First-principles data

GGA-PBEsol predicts that SnLi2CSiO7 (P21/m, monoclinic) has a mean distance from the Li site to its 6 nearest neighbours of 2.274 Å.